Simulation summary

With GW (G0W0 from PBE), we obtain for ZrSSe (P21/m) (-0.75% biaxial strain in the (100) plane) a calculated E_g (direct) of 1.418 eV.